First-principles data

## RbCdCO$_3$F (No. 188), Na atom occupying a Rb lattice site, 1 in 6
OFR2 results
remark: doubtful: it includes the strain energy of another functional's geometry
energy of substitution: 0.68 eV

## m-LaNbO$_4$, Lu atom occupying a Nb lattice site, 1 in 4
DFT-r2SCAN results
energy of substitution: 3.76 eV

## Ga$_4$NP$_2$As (No. 6), C atom occupying a N lattice site, 1 in 4
DFT-r2SCAN results
energy of substitution: 1.58 eV

## SrPbCdO$_2$Cl$_2$ (No. 8), Br atom occupying a Cl lattice site (next to 2 Cd and 2 Sr), 1 in 8
DFT-PBEsol results
energy of substitution: 0.29 eV

## LaPt$_4$Al$_3$ (No. 166), Zn atom occupying an Al lattice site (8-fold site), 1 in 21
SOGGA results
energy of substitution: 1.05 eV

## T′-La$_2$CuO$_4$ (No. 139), Cd atom occupying a La lattice site, 1 in 10
DFT-HSE06 results
remark: doubtful: it includes the strain energy of another functional's geometry
energy of substitution: 8.67 eV

## Ca$_4$Cu$_3$Al (No. 25), Li atom occupying a Cu lattice site (site 1 of 3), 1 in 12
DFT-r2SCAN results
energy of substitution: 0.37 eV

## LaTiO$_3$ (No. 167), Cl atom occupying an O lattice site, 1 in 18
DFT-HSE06 results
energy of substitution: 4.21 eV

## B11 TiAu, Ni atom occupying a Ti lattice site, 1 in 16
DFT-r2SCAN results
energy of substitution: 1.53 eV

## PuRuB$_4$ (No. 65), Hf atom occupying a Pu lattice site, 1 in 4
DFT-PBEsol results
remark: not the ground state
energy of substitution: -0.09 eV

## Ti$_3$Cu$_4$Al (No. 25), Ni atom occupying a Cu lattice site (site 3 of 3), 1 in 16
r²SCAN+rVV10 results
remark: doubtful: it includes the strain energy of another functional's geometry
energy of substitution: -0.35 eV

## La$_2$CoZnBi (No. 123), Mg atom occupying a Zn lattice site, 1 in 6
SevenNet-l3i5 (machine-learned potential) results
energy of substitution: 0.24 eV

## W2TiMoS8 (P3m1), Sb substituting for Mo, 1 in 4
BEEF-vdW results
remark: doubtful: it includes the strain energy of another functional's geometry
energy of substitution: 5.15 eV

## Ti$_2$Si$_3$ (No. 194), Mn atom occupying a Ti lattice site, 1 in 16
AM05 results
remark: doubtful: it includes the strain energy of another functional's geometry
energy of substitution: 1.36 eV

## B2 RhIn, Cd atom occupying a Rh lattice site, 1 in 16
MACE-MPA-0 (machine-learned potential) results
energy of substitution: 1.85 eV

## ZrSn$_4$S$_2$Se$_8$ (No. 156), Te atom occupying a Se lattice site (site 5 of 8), 1 in 24
HSE06+D3(BJ) results
remark: doubtful: it includes the strain energy of another functional's geometry
energy of substitution: 0.65 eV

## Hf$_4$S$_4$SeTe$_3$ (No. 156), La atom occupying a Hf lattice site (next to 3 S and 3 Se), 1 in 12
MS1 results
remark: doubtful: it includes the strain energy of another functional's geometry
energy of substitution: -0.22 eV

## SnGe2As4 (P-42m), In substituting for Ge, 1 in 8
DFT (LDA) results
remark: doubtful: it includes the strain energy of another functional's geometry
energy of substitution: 0.14 eV

## pyrite-type PdN$_2$ (No. 205), H atom occupying a N lattice site, 1 in 32
SevenNet-0 (machine-learned potential) results
energy of substitution: -0.25 eV

## AgCd$_2$GaS$_2$Se$_2$ (No. 8), Cl atom occupying a Se lattice site (next to 3 Cd and 1 Ga), 1 in 8
DFT-r2SCAN results
energy of substitution: 0.07 eV

## Zr$_4$CoP (No. 124), Al atom occupying a Co lattice site, 1 in 4
DFT-r2SCAN results
energy of substitution: -0.39 eV

## Sn$_2$Ge$_3$Si$_3$ (No. 38), As atom occupying a Sn lattice site, 1 in 8
DFT (LDA) results
remark: doubtful: it includes the strain energy of another functional's geometry
energy of substitution: 0.27 eV

## Zr$_2$S$_3$Se (No. 12), P atom occupying a Se lattice site, 1 in 6
HSE06+D3(BJ) results
remark: doubtful: it includes the strain energy of another functional's geometry
energy of substitution: 2.87 eV

## Ge$_4$S$_2$SeTe (No. 9), I atom occupying a Te lattice site, 1 in 4
DFT-r2SCAN results
remark: doubtful: it includes the strain energy of another functional's geometry
energy of substitution: 0.77 eV